| Formula | Case | Theory | Remark | E_c − ε(+1/-1) [eV] | E_c − E(+1/-1), both charge states taken after any downhill hop [eV] |
|---|---|---|---|---|---|
| interstitial H in amorphous InGaZnO4 of low density (5.53 g/cm³) | mean over sites | HISS | a learned potential made the glass; not checked against measurements; some of its traps are shallow in r2SCAN, and may ionise in a larger cell | -0.21 | -0.24 |